Computed values

Task: estimate the HSE06 ΔSCF result for an Al atom (bonded to 4 O at 1.75 to 1.84 Å; 1.9 Å from the defect's centre; 0.9 Å into the amorphous Al2O3 from the interface) at an O vacancy (charge 0; 0.1 Å into the amorphous Al2O3 from the interface) in a stack of amorphous Al2O3 on bixbyite In2O3(001) (remark: atoms' shifts narrowly missed their lab check; one small model of the interface; includes a wider rearrangement of the stack; the frozen core made Al's shifts 12% off in test molecules).
Answer: core-level Al 2p binding-energy shift (relative to the same atom without the defect) 0.05 eV

Q: What does PBEsol ΔSCF on HSE06 geometries give for an Al atom (bonded to 3 O at 1.79 to 2.00 Å and 1 N at 1.89 Å; 2.2 Å from the defect's centre; 1.1 Å into the amorphous Al2O3 from the interface at the N face (000-1) of Al0.25Ga0.75N) at an O vacancy (charge +2; 1.7 Å into the amorphous Al2O3 from the interface at the N face (000-1) of Al0.25Ga0.75N) in a stack of Al₂O₃ on (0001)-oriented Al₀.₂₅Ga₀.₇₅N (remark: atoms' shifts narrowly missed their lab check; one small model of the interface; the glass has partly ordered; includes a wider rearrangement of the stack; the frozen core made Al's shifts 12% off in test molecules; includes this model's interface dipole)?
A: The core-level Al 2p binding-energy shift (relative to the mean line inside the Al0.25Ga0.75N without the defect) is 2.69 eV, the initial-state part of the Al 2p shift (relative to the mean line inside the Al0.25Ga0.75N without the defect) is 2.37 eV and the final-state (screening) part of the Al 2p shift (relative to the mean line inside the Al0.25Ga0.75N without the defect) is 0.32 eV.

Q: What does r2SCAN ΔSCF on HSE06 geometries give for an Al atom (bonded to 1 Ga at 2.41 Å and 3 As at 2.46 Å; bonded to the added Ga; 3.5 Å into the Al0.25Ga0.75As from the interface) at Ga on As's site (charge -1; spin moment 1 μB; 4.9 Å into the Al0.25Ga0.75As from the interface) in a stack of pseudomorphic Al0.25Ga0.75As on GaAs(001) (remark: atoms' shifts narrowly missed their lab check; one small model of the interface; the alloy is an ordered stand-in; the mean of any spin-split line; not converged with the cell's size; the frozen core made Al's shifts 12% off in test molecules)?
A: The core-level Al 2p binding-energy shift (relative to the mean line inside the Al0.25Ga0.75As without the defect) is -1.06 eV.

Q: What does PBEsol ΔSCF on r2SCAN geometries give for Al on Hf's site next to Ca on Hf's site in monoclinic HfO2 [P21/c] (charge -3, atom: Al with 6 O at 1.82 to 2.17 Å, part of the defect) (remark: such values missed their lab check, which had only other elements)?
A: The core-level Al 2p binding-energy shift (relative to Al on Hf's site at charge -1) is -0.66 eV.

Task: estimate the HSE06 ΔSCF on r2SCAN geometries result for an Y–vacancy defect pair (Y_{Al}–Va_{Al}) in sapphire (Al₂O₃) (charge -3, atom: Al with 6 O at 1.79 to 2.00 Å, 2.5 Å from the defect) (remark: such values missed their lab check, which had only other elements).
Answer: core-level Al 2p binding-energy shift (relative to the perfect crystal) -1.63 eV

Q: What does HSE06 ΔSCF give for an Al atom (bonded to 3 O at 1.78 to 1.80 Å and 1 Al at 2.70 Å; 1.5 Å from the defect's centre; 5.6 Å into the amorphous Al2O3 from the interface) at an O vacancy (charge 0; 4.2 Å into the amorphous Al2O3 from the interface) in a stack of amorphous HfO2 on amorphous Al2O3 (remark: atoms' shifts narrowly missed their lab check; one small model of the interface; the frozen core made Al's shifts 12% off in test molecules)?
A: The core-level Al 2p binding-energy shift (relative to the same atom without the defect) is -0.82 eV.

Task: estimate the PBEsol ΔSCF on r2SCAN geometries result for an Al–Y defect pair (Al_{Ge}–Y_{Ge}) in alpha-quartz GeO₂ (charge 0, atom: Al with 4 O at 1.70 to 1.87 Å, part of the defect) (remark: such values missed their lab check, which had only other elements).
Answer: core-level Al 2p binding-energy shift (relative to Al on Ge's site at charge -1) 1.53 eV